First-principles data

sapphire (Al$_{2}$O$_{3}$), carbon atom occupying an oxygen lattice site paired with a carbon atom occupying an oxygen lattice site ($\mathrm{C_{O}}$–$\mathrm{C_{O}}$), charge +1, spin 1/2, about C1 symmetry, nucleus: Al with 5 O at 1.84 to 2.02 Å and 1 C at 2.10 Å, 3.0 Å from the atom with the most spin
functional: PBEsol on HSE06 geometries
remark: the isotropic part lacks core polarization
²⁷Al isotropic hyperfine coupling constant: 167 MHz
²⁷Al anisotropic hyperfine constant b (A∥ = a + 2b): 10.7 MHz

wurtzite AlN (P63mc), B on Al's site next to Sc on Al's site, charge -1, spin 1/2, about C1 symmetry, nucleus: Al with 4 N at 1.90 to 1.94 Å, 2.84 Å from the atom with the most spin
functional: r²SCAN on HSE06 geometries
remark: the isotropic part lacks core polarization
²⁷Al isotropic hyperfine coupling constant: 25.3 MHz
²⁷Al anisotropic hyperfine constant b (A∥ = a + 2b): 7.98 MHz